{"compound": "B2 AgMg", "method": "SevenNet-0 (machine-learned potential)", "isotropic aggregate V_P [km/s]": 3.567, "v_t (polycrystal) [km/s]": 1.422, "elastic-constant Debye temperature T_D [K]": 180.9}